Computed values

formula	symmetry	system	functional	remark	result	experiment
ScB12	Fm-3m	(001) surface, 11.1 Å film	optB88-vdW	doubtful: it includes the strain energy of another functional's geometry	surface formation energy 4.06 J/m^2	-
Nb2AsP	Imm2	(010) surface, 5.1 Å film	optB88-vdW	-	density of electronic states g(E) within roughly 0.2 eV on either side of the Fermi level 0.877 states/eV per atom	-
ordered Hg0.5Zn0.5S	P3m1	antimony-on-sulfur substitution (site 3 of 8), 4.17% Sb substitution	DFT-LDA	-	a-axis length 3.925 Å; unit-cell parameter c 26.22 Å; mean dopant-site bond length (CN = 4) 2.567 Å; relative change in volume per atom 1.282 %	-
Hf3Zr2TiC3N3	P31m	-	DFT (PBEsol)	-	calculated density 10.01 g/cc; average nearest-neighbor distance 2.231 Å; a-axis length 5.459 Å; unit-cell parameter c 5.423 Å; Zr–neighbour distance averaged over the 6 closest atoms 2.283 Å; Ti–neighbour distance averaged over the 6 closest atoms 2.237 Å	-
GeSi2N4	Cc	indium-on-germanium substitution, sublattice concentration 1/4	SCAN	doubtful: it includes the strain energy of another functional's geometry	substitutional energy 2.62 eV	-
Mg2TiGeO6	R3	neutral germanium self-interstitial, 40-atom simulation cell, with respect to the elemental phases	DFT-LDA	doubtful: it includes the strain energy of another functional's geometry	ΔEf 4.62 eV	-
BaAu2O4	I4_1/a	neutral gold-site vacancy, 28-atom simulation cell	r2SCAN meta-GGA	-	net spin magnetic moment per cell 3 μ_B; largest atomic spin magnetic moment 0.520 μ_B	-
Ca2MgCdSi4O12	C2	-	HSE06@PBE	-	calculated bandgap 6.18 eV	-
SrMg2As2	P-3m1	Sb substituting for Mg, under -3% of biaxial strain in the (0001) plane (on the ordered crystal's own axes), 1 in 12	SCAN	doubtful: it includes the strain energy of another functional's geometry	substitutional energy 3.23 eV	-
SnZnSe2	R3m	2D slab, 3-layer	PBE+D3(BJ)	doubtful	electron work function 3.99 eV	-
CuAsN2(110) surface	I-42d	film thickness 9.6 Å	HSE06 hybrid DFT	-	calculated bandgap 0.52 eV	-
PdTeSe(001) surface	C2/m	film thickness 17.3 Å	DFT (PBE)	-	average nearest-neighbor distance 2.576 Å; separation of the film's two opposite outermost atomic planes 14.44 Å; shortest interatomic distance 2.508 Å	-
CuPt-ordered GaP0.5As0.5(11-20) surface	-	film thickness 6.0 Å	HSE06@PBE	-	calculated bandgap 1.00 eV	bulk GaP0.5As0.5 (alloy, F-43m): band gap 2.05 eV
Mo2CoS4(100) surface	C2/m	film thickness 16.9 Å	PET-OMAD-S (machine-learned potential)	-	surface formation energy 2.71 J/m^2	-
ZrSiO4(100) surface	I-4m2	film thickness 5.6 Å	DFT (PBE)	-	electron affinity (EA) 2.89 eV	-
Bi3SbTe6	Cm	sheet, 2 layers	PBE+D3(BJ)	-	calculated min. direct gap 0.543 eV	-